Computed values

We ran PBEsol on a neutral P vacancy (9-fold site) in ZrFe6P4 (P-6m2) (33-atom cell, from the pure elements) and found that its E_f is 5.1 eV.

We ran r²SCAN+D3(BJ) on a neutral I-on-Zn antisite in orthorhombic ZnSbI (#63) (30-atom cell, μi = μi(pure element)) and found that its E_f is 1.8 eV.

When a neutral S vacancy defect (site 7 of 7) in monoclinic ordered HfSnS3.5Se0.5 (#6) (24-atom cell, μi = μi(pure element)) is calculated with r²SCAN+D3(BJ), the E_f is 2.5 eV.

When a neutral O vacancy (1-fold site) in PbTiO3 (P21/m) (30-atom cell, from the pure elements) is calculated with PBEsol (remark: doubtful: it relaxed to a cell whose proportions differ from the given one's by over 8%), the E_f is 4.8 eV.

We ran r2SCAN on a neutral Ti vacancy defect (next to 8 Rh and 6 Ti) in tetragonal Ti3MnRh4 (#123) (32-atom cell, μi = μi(pure element)) (remark: not the ground state; doubtful: it includes the strain energy of another functional's geometry) and found that its E_f is 1.3 eV.

We ran PBEsol on a neutral Ti-on-Ni antisite (site 4 of 4) in Ti5Ni5Ge6 (Pm) (32-atom cell, from the pure elements) and found that its E_f is -0.6 eV.

When a neutral Mg-on-Ni antisite in monoclinic MgNi4Al8 (#12) (26-atom cell, μi = μi(pure element)) is calculated with LDA (remark: doubtful: it includes the strain energy of another functional's geometry), the E_f is 2.5 eV.

We ran r²SCAN+SOC on a neutral W vacancy defect in tetragonal NbWMo6 (#123) (32-atom cell, μi = μi(pure element)) and found that its E_f is 3.7 eV.

We ran r²SCAN+SOC on a neutral Sr interstitial in tetragonal Sr2PtNi3Ge4 (#115) (30-atom cell, μi = μi(pure element)) (remark: doubtful: it includes the strain energy of another functional's geometry) and found that its E_f is 3.7 eV.

When a neutral O vacancy (site 4 of 6) in LaTa3O9 (Pnma) (52-atom cell, from the pure elements) is calculated with optB88-vdW (remark: doubtful: it includes the strain energy of another functional's geometry), the E_f is 5.8 eV.

We ran HSE06 on a neutral C-on-N antisite (site 2 of 2) in Zr8Ge2C3N3 (P-3m1) (48-atom cell, from the pure elements) (remark: doubtful: it includes the strain energy of another functional's geometry) and found that its E_f is 1.0 eV.

When a neutral Ni-on-Si antisite in tetragonal BeNi2Si (#123) (32-atom cell, μi = μi(pure element)) is calculated with PBEsol, the E_f is 0.4 eV.

We ran r2SCAN on a neutral Ga-on-As antisite (site 1 of 2) in tetragonal ordered GaAs0.75Sb0.25 (#121) (40-atom cell, μi = μi(pure element)) and found that its E_f is 2.1 eV.

When a neutral H interstitial defect in tetragonal ordered Sr4As0.5P2.5 (#82) (28-atom cell, μi = μi(pure element)) is calculated with PBEsol, the E_f is -0.6 eV.

When a neutral Ti vacancy defect (site 1 of 2) in rhombohedral TiNbC (#160) (24-atom cell, μi = μi(pure element)) is calculated with r2SCAN, the E_f is 4.2 eV.

When a neutral Au interstitial in monoclinic Au2AgTe4 (#15) (28-atom cell, μi = μi(pure element)) is calculated with PBEsol, the E_f is 0.2 eV.

We ran LDA on a neutral Li interstitial defect in monoclinic Sc3Cd2InO8 (#8) (28-atom cell, μi = μi(pure element)) (remark: doubtful: it includes the strain energy of another functional's geometry) and found that its E_f is -0.9 eV.

When a neutral Ti vacancy defect in orthorhombic TiCoAl (#63) (36-atom cell, μi = μi(pure element)) is calculated with LDA (remark: doubtful: it includes the strain energy of another functional's geometry), the E_f is 3.1 eV.

When a neutral V-on-Ti antisite in BaTiV2O8 (C2/m) (48-atom cell, from the pure elements) is calculated with BEEF-vdW (remark: doubtful: it includes the strain energy of another functional's geometry), the E_f is 2.4 eV.

We ran PBEsol on a neutral Pd-on-La antisite (12-fold site) in tetragonal La2Pd5Si2 (#123) (36-atom cell, μi = μi(pure element)) and found that its E_f is 2.7 eV.

When a neutral Hf vacancy (site 1 of 4) in Hf4SSe3Te4 (Pm) (24-atom cell, from the pure elements) is calculated with rVV10, the E_f is 4.2 eV.

When a neutral S vacancy (site 1 of 2) in Cd5S3Se2 (Immm) (30-atom cell, from the pure elements) is calculated with PBEsol, the E_f is 2.0 eV.

We ran N12 on a neutral Sr vacancy defect in orthorhombic SrCaGaSi (#38) (28-atom cell, μi = μi(pure element)) (remark: doubtful: it includes the strain energy of another functional's geometry) and found that its E_f is 2.8 eV.

When a neutral In vacancy defect in trigonal ordered In0.25Ga0.75As (#156) (32-atom cell, μi = μi(pure element)) is calculated with r²SCAN+D3(BJ) (remark: doubtful), the E_f is 3.0 eV.